First-principles data

Compound & System & Method & QTAIM charge of the reacting Ti atom at the transition state [e] & QTAIM charge of the reacting Hf atom at the transition state [e] \\
\hline
bare TiN(100) & reaction Hf(MeCp)2Me2 → Hf(MeCp)Me2* + MeCp* (Hf(MeCp)2Me2 = dimethylbis(methylcyclopentadienyl)hafnium), 1.78 nm² cell & r2SCAN+rVV10 & 1.84 & 2.21 \\